According to r²SCAN+D3(BJ), TiMoS2SeTe (Pm) (remark: doubtful: the cell and its end members may not have kept one structure) has a mixing enthalpy with respect to Pm Mo₂S₂SeTe and Pm Ti₂S₂SeTe of 39.15 meV per atom.
According to vdW-DF, Ti₃MoS₄Se₂Te₂ (Cm) (remark: doubtful: it includes the strain energy of another functional's geometry) has a mixing enthalpy with respect to Pm Mo₂S₂SeTe and Pm Ti₂S₂SeTe of 32.57 meV per atom.